First-principles data

r2SCAN meta-GGA run on Mo (#229), C_i-O_i defect pair, supercell size: 108 sites finished: d(C–O) in the lowest-energy structure found = 2.90 Å